- Hf8CN [Fm-3m]: DFT (PBEsol) Poisson's ratio (Hill average) 0.273, longitudinal speed of sound in a polycrystal 4.425 km/s, transverse speed of sound in a polycrystal 2.473 km/s, elastic Debye temperature 312.5 K
- Sc₆Mg₂O [Fm3̄m]: DFT (PBEsol) Poisson's ratio (Hill average) 0.231, longitudinal speed of sound in a polycrystal 6.363 km/s, transverse speed of sound in a polycrystal 3.762 km/s, elastic Debye temperature 455.1 K
- CuAu₇ [Fm3̄m]: vdW-DF3-opt1 Poisson's ratio (Hill average) 0.415, longitudinal speed of sound in a polycrystal 3.369 km/s, transverse speed of sound in a polycrystal 1.286 km/s, elastic Debye temperature 169.9 K
- RbKNaAs [F-43m]: DFT (PBEsol) (remark: doubtful) Poisson's ratio (Hill average) 0.331, transverse speed of sound in a polycrystal 1.496 km/s, elastic Debye temperature 161.6 K
- Au₇Pd [Fm3̄m]: HSE06 hybrid DFT Poisson's ratio (Hill average) 0.434, longitudinal speed of sound in a polycrystal 3.124 km/s, transverse speed of sound in a polycrystal 1.064 km/s, elastic Debye temperature 139.5 K
- Ru₂TiSi [Fm3̄m]: DFT (PBEsol) Poisson's ratio (Hill average) 0.275, longitudinal speed of sound in a polycrystal 7.202 km/s, transverse speed of sound in a polycrystal 4.013 km/s, elastic Debye temperature 564.6 K
- Y3AlN [Pm-3m]: r2SCAN meta-GGA Poisson's ratio (Hill average) 0.193, longitudinal speed of sound in a polycrystal 6.350 km/s, transverse speed of sound in a polycrystal 3.916 km/s, elastic Debye temperature 461.2 K
- antifluorite Na₂O: DFT (PBEsol) Poisson's ratio (Hill average) 0.232, longitudinal speed of sound in a polycrystal 6.135 km/s, transverse speed of sound in a polycrystal 3.626 km/s, elastic Debye temperature 494.3 K
- SnSiO₄ [C222₁]: r2SCAN meta-GGA (remark: doubtful: two programs disagree under PBEsol) Poisson's ratio (Hill average) 0.047
- Ti₂ScN [Cmmm]: DFT (PBEsol) Poisson's ratio (Hill average) 0.258, longitudinal speed of sound in a polycrystal 7.106 km/s, transverse speed of sound in a polycrystal 4.058 km/s, elastic Debye temperature 548.2 K
- fluorite-type BaF₂, starting from the C2/m structure: PET-OMAD-S (machine-learned potential) Poisson's ratio (Hill average) 0.345, longitudinal speed of sound in a polycrystal 4.324 km/s, transverse speed of sound in a polycrystal 2.104 km/s, elastic Debye temperature 261.8 K; vs experimental value: Poisson's ratio 0.3, longitudinal speed of sound 4.35 km/s (fluorite, polycrystal), transverse speed of sound 2.284 km/s (fluorite, 298 K, Hill average, pulse superposition), Debye temperature 283 K (cubic)
- Na₂PH [I4mm]: DFT (PBEsol) (remark: doubtful: two programs disagree under PBEsol) Poisson's ratio (Hill average) 0.266
- TiMoAl2 [Imm2]: DFT (PBEsol) Poisson's ratio (Hill average) 0.327, longitudinal speed of sound in a polycrystal 6.461 km/s, transverse speed of sound in a polycrystal 3.274 km/s, elastic Debye temperature 440.1 K
- LiRbSO₄ [F4̄3m]: DFT (PBEsol) Poisson's ratio (Hill average) 0.345, longitudinal speed of sound in a polycrystal 4.717 km/s, transverse speed of sound in a polycrystal 2.293 km/s, elastic Debye temperature 302.0 K
- Fe₃NiCo₂ [C2/m]: DFT (PBEsol) Poisson's ratio (Hill average) 0.357, longitudinal speed of sound in a polycrystal 5.824 km/s, transverse speed of sound in a polycrystal 2.747 km/s, elastic Debye temperature 414.7 K
- PtTa₃ [Pm3̄n]: DFT (PBEsol) Poisson's ratio (Hill average) 0.317, longitudinal speed of sound in a polycrystal 4.568 km/s, transverse speed of sound in a polycrystal 2.367 km/s, elastic Debye temperature 307.2 K
- VAu [Pmma]: DFT (PBEsol) Poisson's ratio (Hill average) 0.359, longitudinal speed of sound in a polycrystal 4.544 km/s, transverse speed of sound in a polycrystal 2.134 km/s, elastic Debye temperature 291.2 K
- AlNaFr₂F₆ [Fm3̄m]: LDA+SOC Poisson's ratio (Hill average) 0.358
- LiNiH3 [Pm-3m]: HSE06 hybrid DFT Poisson's ratio (Hill average) 0.231, longitudinal speed of sound in a polycrystal 7.313 km/s, transverse speed of sound in a polycrystal 4.325 km/s, elastic Debye temperature 759.4 K
- A15 PtNb₃ [Pm3̄n]: DFT (PBEsol) Poisson's ratio (Hill average) 0.325, longitudinal speed of sound in a polycrystal 5.428 km/s, transverse speed of sound in a polycrystal 2.767 km/s, elastic Debye temperature 359.9 K
- PdTa₃ [Pm3̄n]: optPBE-vdW Poisson's ratio (Hill average) 0.319, longitudinal speed of sound in a polycrystal 4.546 km/s, transverse speed of sound in a polycrystal 2.342 km/s, elastic Debye temperature 300.1 K
- Zr6PtIn [Pm-3]: HSE06 hybrid DFT Poisson's ratio (Hill average) 0.312, longitudinal speed of sound in a polycrystal 4.643 km/s, transverse speed of sound in a polycrystal 2.425 km/s, elastic Debye temperature 292.0 K
- MnCo5Pt2 [I4/mmm]: DFT (PBEsol) Poisson's ratio (Hill average) 0.277, longitudinal speed of sound in a polycrystal 5.308 km/s, transverse speed of sound in a polycrystal 2.949 km/s, elastic Debye temperature 428.5 K
- TaGaO₄ [F4̄3m]: HSE06 hybrid DFT Poisson's ratio (Hill average) 0.406, longitudinal speed of sound in a polycrystal 5.977 km/s, transverse speed of sound in a polycrystal 2.377 km/s, elastic Debye temperature 274.4 K